First-principles data

r2SCAN with a full core hole gives an O atom (neighbours Zn at 1.95 Å (which has 4 O), Zn at 2.14 Å (4 O), In at 2.16 Å (5 O), In at 2.25 Å (5 O); 2.63 Å from the defect) at an O vacancy (charge 0; the missing O was bonded to 1 In and 3 Zn; nearest metals In at 1.7 Å, Zn at 2.0 Å, Zn at 2.3 Å, Zn at 2.5 Å and Zn at 3.4 Å) in amorphous indium gallium zinc oxide with an atomic ratio of In:Ga:Zn = 3:1:2 (remark: such values missed their lab check; a learned potential made the glass; it may ionize in a larger cell) an O K-edge absorption onset shift relative to the same atom without the defect of 0.07 eV and an O K-edge XANES centroid shift (same atom, with defect minus without) of 0.12 eV.

r2SCAN with a full core hole gives an O atom (neighbours Ga at 1.85 Å (which has 4 O), Zn at 2.02 Å (4 O), Zn at 2.03 Å (4 O), Zn at 2.20 Å (4 O); 2.89 Å from the defect) at an O vacancy (charge 0; the missing O was bonded to 2 Ga and 1 Zn; nearest metals Ga at 1.5 Å, Ga at 1.6 Å, Zn at 2.0 Å, Zn at 2.7 Å and Zn at 3.6 Å) in amorphous Ga-Zn-O with Ga:Zn = 1:2 (remark: such values missed their lab check; a learned potential made the glass) an O K-edge absorption onset shift relative to the same atom without the defect of -0.17 eV and an O K-edge XANES centroid shift (same atom, with defect minus without) of 0.01 eV.

r2SCAN with half a core hole gives an O atom (neighbours Ga at 1.86 Å (which has 4 O), Zn at 1.92 Å (4 O), In at 2.15 Å (5 O); 2.91 Å from the defect) at an O vacancy (charge 0; the missing O was bonded to 3 In; nearest metals In at 1.7 Å, In at 2.0 Å, In at 2.3 Å, Ga at 3.0 Å and Ga at 3.5 Å) in amorphous indium gallium zinc oxide with an atomic ratio of In:Ga:Zn = 3:2:1 (remark: such values missed their lab check; a learned potential made the glass) an O K-edge absorption onset shift relative to the same atom without the defect of -0.68 eV and an O K-edge XANES centroid shift (same atom, with defect minus without) of 0.02 eV.

r2SCAN with a full core hole predicts that an O atom (of a hydroxyl; neighbours Ga at 1.87 Å (which has 4 O), Ga at 2.26 Å (5 O), In at 2.32 Å (6 O); H at 0.993 Å; 0.99 Å from the defect) at interstitial H (charge +1; as a hydroxyl; nearest metals Zn at 2.3 Å, Zn at 2.4 Å, Ga at 2.4 Å, Ga at 2.5 Å and In at 3.0 Å) in amorphous indium gallium zinc oxide with an atomic ratio of In:Ga:Zn = 2:3:1 (remark: such values missed their lab check; a learned potential made the glass) has an O K-edge absorption onset shift relative to the same atom without the defect of 1.78 eV and an O K-edge XANES centroid shift (same atom, with defect minus without) of 1.10 eV.

LAK with a full core hole on r2SCAN geometries gives an O atom (neighbours Zn at 1.85 Å (which has 3 O), Ga at 1.96 Å (5 O), Zn at 1.98 Å (4 O), Zn at 2.10 Å (4 O); 3.27 Å from the defect) at an O vacancy (charge 0; the missing O was bonded to 4 Zn; nearest metals Zn at 1.6 Å, Zn at 1.8 Å, Zn at 1.9 Å, Zn at 2.6 Å and Ga at 3.5 Å) in amorphous indium gallium zinc oxide with an atomic ratio of In:Ga:Zn = 1:3:6 (remark: such values missed their lab check; a learned potential made the glass) an O K-edge absorption onset shift relative to the same atom without the defect of -0.17 eV and an O K-edge XANES centroid shift (same atom, with defect minus without) of 0.13 eV.

r2SCAN with half a core hole gives an O atom (neighbours Zn at 1.79 Å (which has 3 O), Zn at 1.91 Å (4 O), Zn at 1.91 Å (4 O); 3.02 Å from the defect) at an O vacancy (charge 0; the missing O was bonded to 1 Ga and 2 Zn; nearest metals Ga at 1.5 Å, Zn at 1.5 Å, Zn at 2.2 Å, Zn at 3.2 Å and Zn at 3.6 Å) in amorphous Ga-Zn-O with Ga:Zn = 1:5 (remark: such values missed their lab check; a learned potential made the glass) an O K-edge absorption onset shift relative to the same atom without the defect of -0.28 eV and an O K-edge XANES centroid shift (same atom, with defect minus without) of 0.13 eV.

LAK with a full core hole on r2SCAN geometries gives an O atom (neighbours Ga at 1.85 Å (which has 4 O), Ga at 1.86 Å (4 O), Zn at 2.03 Å (4 O); 3.43 Å from the defect) at an O vacancy (charge 0; the missing O was bonded to 1 In, 1 Ga and 1 Zn; nearest metals In at 1.3 Å, Ga at 1.7 Å, Zn at 3.2 Å, In at 3.4 Å and Zn at 3.5 Å) in amorphous In-Ga-Zn oxide (In:Ga:Zn = 1:2:1) (remark: such values missed their lab check; a learned potential made the glass; includes a lasting rearrangement of the glass) an O K-edge absorption onset shift relative to the same atom without the defect of -0.01 eV and an O K-edge XANES centroid shift (same atom, with defect minus without) of 0.09 eV.

r2SCAN with half a core hole gives an O atom (neighbours Ga at 1.81 Å (which has 4 O), Zn at 1.90 Å (4 O), Zn at 1.90 Å (4 O); 3.13 Å from the defect) at an O vacancy (charge +2; the missing O was bonded to 2 Ga and 2 Zn; nearest metals Ga at 2.1 Å, Zn at 2.2 Å, Ga at 2.4 Å, Ga at 3.5 Å and Zn at 3.5 Å) in amorphous Ga-Zn-O with Ga:Zn = 2:1 (remark: such values missed their lab check; a learned potential made the glass; includes a lasting rearrangement of the glass) an O K-edge absorption onset shift relative to the same atom without the defect of -0.47 eV and an O K-edge XANES centroid shift (same atom, with defect minus without) of 0.25 eV.

LAK with a full core hole on r2SCAN geometries gives an O atom (neighbours Zn at 1.94 Å (which has 4 O), In at 2.04 Å (5 O), In at 2.05 Å (5 O); 3.08 Å from the defect) at an O vacancy (charge 0; the missing O was bonded to 2 In and 1 Zn; nearest metals Zn at 1.7 Å, In at 1.9 Å, In at 2.1 Å, In at 3.3 Å and Zn at 3.5 Å) in amorphous indium gallium zinc oxide with an atomic ratio of In:Ga:Zn = 2:1:3 (remark: such values missed their lab check; a learned potential made the glass; it may ionize in a larger cell) an O K-edge absorption onset shift relative to the same atom without the defect of -0.06 eV and an O K-edge XANES centroid shift (same atom, with defect minus without) of 0.05 eV.

r2SCAN with a full core hole predicts that an O atom (of a hydroxyl; neighbours In at 2.11 Å (which has 6 O), Zn at 2.13 Å (5 O); H at 1.008 Å; 1.01 Å from the defect) at interstitial H (charge +1; as a hydroxyl; nearest metals In at 2.5 Å, In at 2.6 Å, Zn at 2.6 Å, In at 2.7 Å and Zn at 2.7 Å) in amorphous indium gallium zinc oxide with an atomic ratio of In:Ga:Zn = 5:1:3 (remark: such values missed their lab check; a learned potential made the glass) has an O K-edge absorption onset shift relative to the same atom without the defect of 1.75 eV and an O K-edge XANES centroid shift (same atom, with defect minus without) of 1.46 eV.

LAK with a full core hole on r2SCAN geometries predicts that an O atom (neighbours Ga at 1.82 Å (which has 4 O), Ga at 1.83 Å (4 O); 3.11 Å from the defect) at an O vacancy (charge 0; the missing O was bonded to 2 In, 1 Ga and 1 Zn; nearest metals Ga at 2.0 Å, Zn at 2.5 Å, In at 2.6 Å, In at 2.9 Å and Zn at 3.3 Å) in amorphous InGaZnO4 of low density (4.75 g/cm³) (remark: such values missed their lab check; a learned potential made the glass) has an O K-edge absorption onset shift relative to the same atom without the defect of -0.76 eV and an O K-edge XANES centroid shift (same atom, with defect minus without) of 0.01 eV.

r2SCAN with half a core hole gives the O atom (of those within 4 Å) whose 1s level changes most at an O vacancy (charge 0) in amorphous Ga-Zn-O with Ga:Zn = 1:1 (remark: such values missed their lab check; a learned potential made the glass; some sites include a lasting rearrangement of the glass) a shift of the O K-edge absorption onset relative to the same atom without the defect, mean over the 4 sites bonded to 3 Ga of -0.66 eV, an average defect-induced shift in the oxygen K-edge absorption onset over the 6 sites with 1 Ga and 2 Zn bonded neighbours, each referenced to the same atom without the defect of -0.51 eV, an average defect-induced shift in the oxygen K-edge absorption onset over the 5 sites with 1 Ga and 3 Zn bonded neighbours, each referenced to the same atom without the defect of 0.18 eV, a 32-site average of the O K-edge NEXAFS centroid shift with respect to the same atom in the defect-free cell of -0.04 eV, a change in centroid energy of an atom's O K-edge absorption on introducing the defect, lowest of 32 sites of -0.62 eV and an O K-edge XANES centroid shift vs. the same atom without the defect (max of 32 sites) of 0.56 eV.

r2SCAN with a full core hole predicts that an O atom (of a hydroxyl; neighbours In at 2.16 Å (which has 5 O), In at 2.36 Å (6 O); H at 0.976 Å; 0.98 Å from the defect) at interstitial H (charge +1; as a hydroxyl; nearest metals In at 2.6 Å, In at 2.6 Å, In at 3.0 Å, In at 3.4 Å and In at 3.4 Å) in amorphous In-Ga-O with In:Ga = 1:1 (remark: such values missed their lab check; a learned potential made the glass) has an O K-edge absorption onset shift relative to the same atom without the defect of 2.17 eV and an O K-edge XANES centroid shift (same atom, with defect minus without) of 0.61 eV.

r2SCAN with half a core hole predicts that an O atom (neighbours Ga at 1.80 Å (which has 4 O), Ga at 1.81 Å (4 O); 3.35 Å from the defect) at an O vacancy (charge 0; the missing O was bonded to 3 Ga; nearest metals Ga at 1.5 Å, Ga at 1.7 Å, Ga at 2.4 Å, Ga at 3.1 Å and Ga at 3.4 Å) in amorphous Ga-Zn-O with Ga:Zn = 5:1 (remark: such values missed their lab check; a learned potential made the glass) has an O K-edge absorption onset shift relative to the same atom without the defect of -0.84 eV and an O K-edge XANES centroid shift (same atom, with defect minus without) of -0.60 eV.

LAK with a full core hole on r2SCAN geometries predicts that an O atom (of a hydroxyl; neighbours In at 2.22 Å (which has 6 O), In at 2.26 Å (6 O), Zn at 2.29 Å (5 O); H at 0.973 Å; 0.97 Å from the defect) at interstitial H (charge +1; as a hydroxyl; nearest metals Zn at 2.3 Å, Zn at 2.5 Å, In at 2.7 Å, In at 2.7 Å and In at 2.7 Å) in amorphous In-Zn-O with In:Zn = 1:2 (remark: such values missed their lab check; a learned potential made the glass) has an O K-edge absorption onset shift relative to the same atom without the defect of 1.78 eV and an O K-edge XANES centroid shift (same atom, with defect minus without) of 0.88 eV.

r2SCAN with half a core hole predicts that an O atom (neighbours In at 2.10 Å (which has 5 O), In at 2.11 Å (5 O), In at 2.14 Å (5 O); 1.68 Å from the defect) at an O vacancy (charge +2; the missing O was bonded to 3 In and 1 Zn; nearest metals In at 2.2 Å, In at 2.3 Å, Zn at 2.7 Å, In at 2.7 Å and In at 3.4 Å) in amorphous In-Zn-O with In:Zn = 5:1 (remark: such values missed their lab check; a learned potential made the glass) has an O K-edge absorption onset shift relative to the same atom without the defect of 0.22 eV and an O K-edge XANES centroid shift (same atom, with defect minus without) of 0.02 eV.

LAK with a full core hole on r2SCAN geometries gives an O atom (neighbours Ga at 1.90 Å (which has 4 O), Ga at 2.02 Å (5 O), In at 2.04 Å (4 O); 3.97 Å from the defect) at an O vacancy (charge +2; the missing O was bonded to 3 Ga; nearest metals Ga at 2.1 Å, Ga at 2.4 Å, Ga at 2.5 Å, In at 3.2 Å and Ga at 3.3 Å) in amorphous In-Ga-O with In:Ga = 1:2 (remark: such values missed their lab check; a learned potential made the glass) an O K-edge absorption onset shift relative to the same atom without the defect of -0.28 eV and an O K-edge XANES centroid shift (same atom, with defect minus without) of -0.09 eV.

r2SCAN with half a core hole predicts that an O atom (neighbours Zn at 2.05 Å (which has 4 O), Zn at 2.08 Å (4 O), In at 2.10 Å (5 O), In at 2.16 Å (4 O); 2.46 Å from the defect) at an O vacancy (charge +2; the missing O was bonded to 3 In and 1 Zn; nearest metals In at 2.5 Å, In at 2.6 Å, Zn at 2.7 Å, In at 2.9 Å and In at 3.4 Å) in amorphous In-Ga-Zn oxide (In:Ga:Zn = 3:1:1) (remark: such values missed their lab check; a learned potential made the glass) has an O K-edge absorption onset shift relative to the same atom without the defect of -0.16 eV and an O K-edge XANES centroid shift (same atom, with defect minus without) of -0.20 eV.

r2SCAN with half a core hole gives an O atom (of a hydroxyl; neighbours Ga at 1.85 Å (which has 4 O), Zn at 2.20 Å (4 O), In at 2.22 Å (5 O); H at 1.015 Å; 1.01 Å from the defect) at interstitial H (charge +1; as a hydroxyl; nearest metals Ga at 2.5 Å, In at 2.7 Å, Zn at 2.7 Å, Zn at 2.7 Å and Zn at 2.9 Å) in amorphous In-Ga-Zn oxide (In:Ga:Zn = 1:1:2) (remark: such values missed their lab check; a learned potential made the glass) an O K-edge absorption onset shift relative to the same atom without the defect of 1.92 eV and an O K-edge XANES centroid shift (same atom, with defect minus without) of 1.74 eV.

r2SCAN with half a core hole gives a hydroxyl's O at interstitial H (charge +1) in amorphous indium gallium zinc oxide with an atomic ratio of In:Ga:Zn = 4:2:3 (remark: such values missed their lab check; a learned potential made the glass; some sites aren't minima in HSE06; some sites include a lasting rearrangement of the glass) an average defect-induced shift in the oxygen K-edge absorption onset over the 6 sites with 2 In and 1 Zn bonded neighbours, each referenced to the same atom without the defect of 1.88 eV, a shift of the O K-edge absorption onset relative to the same atom without the defect, mean over the 4 sites bonded to 3 In of 2.26 eV, a 24-site average of the O K-edge NEXAFS centroid shift with respect to the same atom in the defect-free cell of 1.38 eV, a change in centroid energy of an atom's O K-edge absorption on introducing the defect, lowest of 24 sites of 0.97 eV and an O K-edge XANES centroid shift vs. the same atom without the defect (max of 24 sites) of 1.90 eV.

LAK with a full core hole on r2SCAN geometries predicts that an O atom (neighbours Ga at 1.84 Å (which has 4 O), Ga at 1.90 Å (5 O), In at 2.11 Å (5 O); 2.9 Å from the defect) at an O vacancy (charge +2; the missing O was bonded to 2 Ga and 1 Zn; nearest metals Ga at 1.9 Å, Zn at 2.6 Å, Ga at 2.6 Å, Ga at 3.3 Å and Zn at 3.4 Å) in amorphous In-Ga-Zn oxide (In:Ga:Zn = 1:3:2) (remark: such values missed their lab check; a learned potential made the glass) has an O K-edge absorption onset shift relative to the same atom without the defect of -0.63 eV and an O K-edge XANES centroid shift (same atom, with defect minus without) of 0.03 eV.

r2SCAN with a full core hole predicts that an O atom (neighbours In at 2.15 Å (which has 6 O), In at 2.17 Å (5 O), In at 2.28 Å (6 O), In at 2.37 Å (5 O); 2.5 Å from the defect) at an O vacancy (charge +2; the missing O was bonded to 3 In; nearest metals In at 2.3 Å, In at 2.7 Å, In at 2.8 Å, Zn at 2.9 Å and Zn at 3.0 Å) in amorphous In-Zn-O with In:Zn = 2:1 (remark: such values missed their lab check; a learned potential made the glass; includes a lasting rearrangement of the glass) has an O K-edge absorption onset shift relative to the same atom without the defect of -0.61 eV and an O K-edge XANES centroid shift (same atom, with defect minus without) of -0.38 eV.

LAK with a full core hole on r2SCAN geometries gives an O atom (neighbours Ga at 1.77 Å (which has 4 O), Ga at 1.78 Å (4 O); 1.89 Å from the defect) at an O vacancy (charge +2; the missing O was bonded to 3 Ga; nearest metals Ga at 2.4 Å, Ga at 2.7 Å, Ga at 2.8 Å, Ga at 3.0 Å and Ga at 3.0 Å) in glassy Ga2O3 (remark: such values missed their lab check; a learned potential made the glass) an O K-edge absorption onset shift relative to the same atom without the defect of -0.68 eV and an O K-edge XANES centroid shift (same atom, with defect minus without) of -0.12 eV.

r2SCAN with a full core hole gives an O atom (of a hydroxyl; neighbours Zn at 1.91 Å (which has 4 O), In at 2.16 Å (5 O), In at 2.17 Å (6 O); H at 1.073 Å; 1.07 Å from the defect) at interstitial H (charge +1; as a hydroxyl; nearest metals Zn at 2.4 Å, Zn at 2.5 Å, In at 2.6 Å, In at 2.7 Å and In at 2.7 Å) in amorphous In-Zn-O with In:Zn = 1:3 (remark: such values missed their lab check; a learned potential made the glass) an O K-edge absorption onset shift relative to the same atom without the defect of 1.63 eV and an O K-edge XANES centroid shift (same atom, with defect minus without) of 1.37 eV.

r2SCAN with half a core hole gives an O atom (of a hydroxyl; neighbours In at 2.14 Å (which has 5 O), In at 2.20 Å (6 O); H at 0.977 Å; 0.98 Å from the defect) at interstitial H (charge +1; as a hydroxyl; nearest metals In at 2.6 Å, Ga at 2.7 Å, In at 2.7 Å, In at 3.3 Å and In at 3.4 Å) in amorphous indium gallium zinc oxide with an atomic ratio of In:Ga:Zn = 10:1:1 (remark: such values missed their lab check; a learned potential made the glass; includes a lasting rearrangement of the glass) an O K-edge absorption onset shift relative to the same atom without the defect of 1.43 eV and an O K-edge XANES centroid shift (same atom, with defect minus without) of 1.18 eV.

r2SCAN with a full core hole gives an O atom (neighbours Ga at 1.86 Å (which has 4 O), Ga at 1.91 Å (4 O), Ga at 2.03 Å (4 O); 1.69 Å from the defect) at an O vacancy (charge +2; the missing O was bonded to 3 Ga; nearest metals Ga at 2.2 Å, Ga at 2.3 Å, Ga at 2.3 Å, Ga at 3.4 Å and In at 3.4 Å) in amorphous In-Ga-O with In:Ga = 1:5 (remark: such values missed their lab check; a learned potential made the glass) an O K-edge absorption onset shift relative to the same atom without the defect of 0.33 eV and an O K-edge XANES centroid shift (same atom, with defect minus without) of -0.33 eV.

r2SCAN with a full core hole gives an O atom (of a hydroxyl; neighbours Zn at 2.03 Å (which has 5 O), Zn at 2.06 Å (4 O), In at 2.33 Å (6 O); H at 0.997 Å; 1.0 Å from the defect) at interstitial H (charge +1; as a hydroxyl; nearest metals Zn at 2.4 Å, In at 2.5 Å, Zn at 2.5 Å, In at 2.6 Å and Zn at 2.7 Å) in amorphous indium gallium zinc oxide with an atomic ratio of In:Ga:Zn = 1:1:4 (remark: such values missed their lab check; a learned potential made the glass; includes a lasting rearrangement of the glass) an O K-edge absorption onset shift relative to the same atom without the defect of 1.84 eV and an O K-edge XANES centroid shift (same atom, with defect minus without) of 0.75 eV.

r2SCAN with a full core hole gives an O atom (neighbours Ga at 1.85 Å (which has 4 O), Zn at 1.89 Å (4 O), In at 2.05 Å (5 O); 3.82 Å from the defect) at an O vacancy (charge +2; the missing O was bonded to 1 In and 2 Ga; nearest metals Ga at 1.7 Å, Ga at 2.1 Å, In at 2.8 Å, Zn at 3.0 Å and Ga at 3.4 Å) in amorphous indium gallium zinc oxide with an atomic ratio of In:Ga:Zn = 1:4:1 (remark: such values missed their lab check; a learned potential made the glass) an O K-edge absorption onset shift relative to the same atom without the defect of -0.92 eV and an O K-edge XANES centroid shift (same atom, with defect minus without) of 0.08 eV.

r2SCAN with half a core hole predicts that an O atom (neighbours Zn at 2.02 Å (which has 4 O), In at 2.12 Å (5 O), In at 2.16 Å (5 O), Zn at 2.26 Å (4 O); 1.61 Å from the defect) at an O vacancy (charge +2; the missing O was bonded to 2 In and 2 Zn; nearest metals Zn at 2.1 Å, Zn at 2.2 Å, In at 2.3 Å, In at 2.8 Å and In at 3.3 Å) in amorphous In-Zn oxide (In:Zn = 1:1) (remark: such values missed their lab check; a learned potential made the glass) has an O K-edge absorption onset shift relative to the same atom without the defect of 0.02 eV and an O K-edge XANES centroid shift (same atom, with defect minus without) of -0.37 eV.

r2SCAN with a full core hole gives an O atom (neighbours Ga at 1.90 Å (which has 5 O), Ga at 1.99 Å (4 O), In at 2.13 Å (6 O), In at 2.43 Å (6 O); 2.79 Å from the defect) at an O vacancy (charge +2; the missing O was bonded to 1 In and 2 Ga; nearest metals Ga at 2.3 Å, Ga at 2.4 Å, In at 2.4 Å, Ga at 3.1 Å and Ga at 3.1 Å) in amorphous In-Ga oxide (In:Ga = 2:1) (remark: such values missed their lab check; a learned potential made the glass; the structure isn't a minimum in HSE06; includes a lasting rearrangement of the glass) an O K-edge absorption onset shift relative to the same atom without the defect of -0.37 eV and an O K-edge XANES centroid shift (same atom, with defect minus without) of 0.10 eV.

r2SCAN with a full core hole gives an O atom (neighbours In at 2.10 Å (which has 4 O), In at 2.17 Å (4 O), In at 2.18 Å (6 O), In at 2.25 Å (7 O); 2.7 Å from the defect) at an O vacancy (charge 0; the missing O was bonded to 4 In; nearest metals In at 1.7 Å, In at 2.2 Å, In at 2.4 Å, In at 2.8 Å and In at 3.3 Å) in amorphous In-Ga-O with In:Ga = 3:1 (remark: such values missed their lab check; a learned potential made the glass; it may ionize in a larger cell) an O K-edge absorption onset shift relative to the same atom without the defect of -0.67 eV and an O K-edge XANES centroid shift (same atom, with defect minus without) of -0.11 eV.